compound  system  theory  remark  activation barrier (from the adsorbed state) [eV]  transition-state energy (relative to the separated reactants) [eV]  reverse barrier [eV]
(101)-oriented α-cristobalite SiO₂ with 4.9 single surface silanol groups per square nanometer  etch step (*O)3SiF + H2O(g) → (*O)2SiF(OH) + *OH (H2O breaking the Si-O back bond; biaxially strained by +4%), cell area 1.76 nm²  HSE06-D3(BJ)//r²SCAN+rVV10  r2SCAN+rVV10 missed its lab check on barriers; a higher saddle may lie on the way; the reference surface relaxed to a lower form  1.65  0.96  0.82